DFT results

1. zirconium(II) iodide (R3̄m, No. 166), temperature: 600, bands: hse06, carriers: electrons, doping: 19: r2SCAN's bands fitted to HSE06's (with spin-orbit coupling) band gap of the bands used, in HSE06 with spin-orbit coupling 0.80 eV
2. thallium indium sulfide (TlIn₃S₃) (Pnnm, No. 58), temperature: 600, bands: hse06, carriers: electrons, doping: 19: r2SCAN's bands fitted to HSE06's (with spin-orbit coupling) band gap of the bands used, in HSE06 with spin-orbit coupling 1.42 eV
3. palladium tin oxide (Pd₃SnO₈) (P2₁/c, No. 14), temperature: 900, bands: hse06, carriers: electrons, doping: 19: r2SCAN's bands fitted to HSE06's (with spin-orbit coupling) band gap of the bands used, in HSE06 with spin-orbit coupling 1.73 eV
4. cesium sodium tin antimonide (CsNa₂Sn₃Sb₃) (P3m1, No. 156), temperature: 600, bands: hse06, carriers: electrons, doping: 19: r2SCAN's bands fitted to HSE06's (with spin-orbit coupling) band gap of the bands used, in HSE06 with spin-orbit coupling 0.23 eV
5. SbTe2 (C2/m), temperature: 900, bands: hse06, carriers: electrons, doping: 19: r2SCAN's bands fitted to HSE06's (with spin-orbit coupling) band gap of the bands used, in HSE06 with spin-orbit coupling 0.48 eV
6. magnesium zinc telluride (MgZn₃Te₄) (I4̄2m, No. 121): r2SCAN's bands fitted to HSE06's (with spin-orbit coupling) band gap of the bands used, in HSE06 with spin-orbit coupling 2.17 eV
7. Ag₂HgSiTe₄ (Pc, No. 7): r2SCAN's bands fitted to HSE06's (with spin-orbit coupling) band gap of the bands used, in HSE06 with spin-orbit coupling 0.92 eV
8. diarsenic tritelluride (P2₁/c, No. 14), temperature: 300, bands: hse06, carriers: holes, doping: 19: r2SCAN's bands fitted to HSE06's (with spin-orbit coupling) band gap of the bands used, in HSE06 with spin-orbit coupling 0.86 eV
9. BaSrAuSb (P4/nmm), temperature: 300, bands: hse06, carriers: holes, doping: 19: r2SCAN's bands fitted to HSE06's (with spin-orbit coupling) band gap of the bands used, in HSE06 with spin-orbit coupling 0.90 eV
10. Ag2ZnGeSe4 (I-4), temperature: 600, bands: hse06, carriers: electrons, doping: 19: r2SCAN's bands fitted to HSE06's (with spin-orbit coupling) band gap of the bands used, in HSE06 with spin-orbit coupling 1.22 eV
11. Ag₃AuIn₂Ga₂Te₈ (P4̄, No. 81): r2SCAN's bands fitted to HSE06's (with spin-orbit coupling) band gap of the bands used, in HSE06 with spin-orbit coupling 0.68 eV
12. PbGeS2 (P21/c), temperature: 600, bands: hse06, carriers: electrons, doping: 19: r2SCAN's bands fitted to HSE06's (with spin-orbit coupling) band gap of the bands used, in HSE06 with spin-orbit coupling 1.53 eV
13. Zn₂GeAs₂I₂ (P4̄m2, No. 115), temperature: 600, bands: hse06, carriers: electrons, doping: 19: r2SCAN's bands fitted to HSE06's (with spin-orbit coupling) band gap of the bands used, in HSE06 with spin-orbit coupling 1.11 eV
14. thallium lanthanum selenide (TlLaSe₂) (R3̄m, No. 166), temperature: 600, bands: hse06, carriers: holes, doping: 19: r2SCAN's bands fitted to HSE06's (with spin-orbit coupling) band gap of the bands used, in HSE06 with spin-orbit coupling 2.05 eV
15. Tl₂SiTe₃ (Pnma, No. 62), temperature: 600, bands: hse06, carriers: electrons, doping: 19: r2SCAN's bands fitted to HSE06's (with spin-orbit coupling) band gap of the bands used, in HSE06 with spin-orbit coupling 0.33 eV
16. half-Heusler VCoSn (F4̄3m, No. 216), temperature: 300, bands: hse06, carriers: holes, doping: 19: r2SCAN's bands fitted to HSE06's (with spin-orbit coupling) band gap of the bands used, in HSE06 with spin-orbit coupling 1.31 eV
17. PdSeS (Pca2₁, No. 29), temperature: 900, bands: hse06, carriers: electrons, doping: 19: r2SCAN's bands fitted to HSE06's (with spin-orbit coupling) band gap of the bands used, in HSE06 with spin-orbit coupling 0.80 eV
18. marcasite-type ruthenium diantimonide: r2SCAN's bands fitted to HSE06's (with spin-orbit coupling) band gap of the bands used, in HSE06 with spin-orbit coupling 0.51 eV
19. CsPbAs (P63mc): r2SCAN's bands fitted to HSE06's (with spin-orbit coupling) band gap of the bands used, in HSE06 with spin-orbit coupling 0.45 eV
20. Sr₃LaBi₃ intermetallic (P2₁3, No. 198), temperature: 600, bands: hse06, carriers: electrons, doping: 19: r2SCAN's bands fitted to HSE06's (with spin-orbit coupling) band gap of the bands used, in HSE06 with spin-orbit coupling 0.54 eV
21. Ba2CuBi (Fm-3m), temperature: 300, bands: hse06, carriers: electrons, doping: 19: r2SCAN's bands fitted to HSE06's (with spin-orbit coupling) band gap of the bands used, in HSE06 with spin-orbit coupling 0.36 eV
22. magnesium telluride (R3̄m, No. 166), temperature: 900, bands: hse06, carriers: electrons, doping: 19: r2SCAN's bands fitted to HSE06's (with spin-orbit coupling) band gap of the bands used, in HSE06 with spin-orbit coupling 1.59 eV
23. KBaBiUO7 (Ama2): r2SCAN's bands fitted to HSE06's (with spin-orbit coupling) band gap of the bands used, in HSE06 with spin-orbit coupling 2.81 eV
24. NaSr₂Zr₂TaN₆ (C2/m, No. 12), temperature: 300, bands: hse06, carriers: electrons, doping: 19: r2SCAN's bands fitted to HSE06's (with spin-orbit coupling) band gap of the bands used, in HSE06 with spin-orbit coupling 1.52 eV